Simulation summary

| Crystal | Space group | Case | Theory | ⟨d$_{NN}$⟩ [Å] | Slab thickness between the outermost nuclei [Å] | Minimum nearest-neighbour distance [Å] |
|---|---|---|---|---|---|---|
| AuSn$_2$ | C2/c | (001) slab, 6.4 Å thick layer | r2SCAN meta-GGA | 2.774 | 5.202 | 2.726 |